CsAcS2 (R-3m)
functional: r2SCAN+rVV10
⟨q_Bader⟩(Cs): 0.79 e
⟨q_Bader⟩(Ac): 2.07 e
⟨q_Bader⟩(S): -1.43 e

AgI6Na2Pu (R3, rhombohedral)
functional: r2SCAN+U
⟨q_Bader⟩(Na): 0.87 e
⟨q_Bader⟩(Ag): 0.45 e
⟨q_Bader⟩(Pu): 1.79 e
⟨q_Bader⟩(I): -0.66 e

Sb2S3 (C2/m)
functional: r2SCAN+rVV10
⟨q_Bader⟩(Sb): 1.23 e
⟨q_Bader⟩(S): -0.82 e

Gd2Mn3Cu9P7 (P-6)
functional: DFT-r2SCAN
⟨q_Bader⟩(Gd): 1.64 e
⟨q_Bader⟩(Mn): 0.99 e
⟨q_Bader⟩(Cu): 0.18 e
⟨q_Bader⟩(P): -1.13 e

Hg (Cmmm)
functional: DFT-r2SCAN
⟨q_Bader⟩(Hg): 0.00 e

AuCaSb (P63/mmc, hexagonal)
functional: DFT-r2SCAN
⟨q_Bader⟩(Ca): 1.47 e
⟨q_Bader⟩(Au): -0.93 e
⟨q_Bader⟩(Sb): -0.55 e

Au2Ca5Zn (I4/mcm, tetragonal)
functional: DFT-r2SCAN
⟨q_Bader⟩(Ca): 1.26 e
⟨q_Bader⟩(Au): -1.94 e
⟨q_Bader⟩(Zn): -2.42 e

Y3ScSb4 (Cmmm)
functional: r2SCAN+rVV10
⟨q_Bader⟩(Y): 1.73 e
⟨q_Bader⟩(Sc): 1.61 e
⟨q_Bader⟩(Sb): -1.70 e

C30H24Cl6N4O8Zn2 (P-1, triclinic)
functional: r2SCAN+rVV10
⟨q_Bader⟩(N): -1.33 e
⟨q_Bader⟩(H): 0.08 e
⟨q_Bader⟩(Zn): 1.39 e
⟨q_Bader⟩(C): 0.40 e
⟨q_Bader⟩(O): -1.26 e
⟨q_Bader⟩(Cl): -0.24 e

Ca7Cu3 (P63mc, hexagonal)
functional: DFT-r2SCAN
⟨q_Bader⟩(Ca): 1.06 e
⟨q_Bader⟩(Cu): -2.43 e

Mo3Zr4 (P6/mmm, hexagonal)
functional: DFT-r2SCAN
⟨q_Bader⟩(Zr): 0.72 e
⟨q_Bader⟩(Mo): -0.96 e

AgGaGe2Se6 (Cc, monoclinic)
functional: r2SCAN+rVV10
⟨q_Bader⟩(Ag): 0.39 e
⟨q_Bader⟩(Ga): 1.07 e
⟨q_Bader⟩(Ge): 1.01 e
⟨q_Bader⟩(Se): -0.58 e

Mg3Pt4Y2 (P21/c, monoclinic)
functional: DFT-r2SCAN
⟨q_Bader⟩(Y): 1.78 e
⟨q_Bader⟩(Mg): 1.59 e
⟨q_Bader⟩(Pt): -2.08 e

Ag2Se4TmY (Cmm2, orthorhombic)
functional: DFT-r2SCAN
⟨q_Bader⟩(Ag): 0.27 e
⟨q_Bader⟩(Tm): 1.93 e
⟨q_Bader⟩(Y): 1.98 e
⟨q_Bader⟩(Se): -1.11 e

C11H19NO (P21)
functional: r2SCAN+rVV10
⟨q_Bader⟩(C): 0.06 e
⟨q_Bader⟩(H): 0.09 e
⟨q_Bader⟩(O): -1.19 e
⟨q_Bader⟩(N): -1.12 e

GaGe3Te4Y8 (R-3m, rhombohedral)
functional: r2SCAN+rVV10
⟨q_Bader⟩(Y): 1.71 e
⟨q_Bader⟩(Ga): -1.88 e
⟨q_Bader⟩(Ge): -2.07 e
⟨q_Bader⟩(Te): -1.39 e

Al10Ta (Fd-3m, cubic)
functional: DFT-r2SCAN
⟨q_Bader⟩(Ta): -3.25 e
⟨q_Bader⟩(Al): 0.32 e

BiIn2S4 (Imma, orthorhombic)
functional: r2SCAN+rVV10
⟨q_Bader⟩(Bi): 1.38 e
⟨q_Bader⟩(In): 1.23 e
⟨q_Bader⟩(S): -0.96 e

ClH2N3Sr6 (P-3m1, trigonal)
functional: DFT-r2SCAN
⟨q_Bader⟩(Sr): 1.41 e
⟨q_Bader⟩(N): -2.00 e
⟨q_Bader⟩(H): -0.80 e
⟨q_Bader⟩(Cl): -0.86 e

KVS2 (C2/c)
functional: r2SCAN+rVV10
⟨q_Bader⟩(K): 0.84 e
⟨q_Bader⟩(V): 1.38 e
⟨q_Bader⟩(S): -1.11 e

PtSmSn (Pnma, orthorhombic)
functional: DFT-r2SCAN
⟨q_Bader⟩(Sm): 1.61 e
⟨q_Bader⟩(Pt): -1.66 e
⟨q_Bader⟩(Sn): 0.05 e

AuMn3Pt12 (P4/mmm, tetragonal)
functional: DFT-r2SCAN
⟨q_Bader⟩(Mn): 1.13 e
⟨q_Bader⟩(Pt): -0.29 e
⟨q_Bader⟩(Au): 0.05 e

GaMn3N (Pm-3m, cubic)
functional: DFT-r2SCAN
⟨q_Bader⟩(Mn): 0.77 e
⟨q_Bader⟩(Ga): -0.64 e
⟨q_Bader⟩(N): -1.67 e

PdScZn (P-62m, hexagonal)
functional: DFT-r2SCAN
⟨q_Bader⟩(Sc): 1.60 e
⟨q_Bader⟩(Pd): -1.41 e
⟨q_Bader⟩(Zn): -0.19 e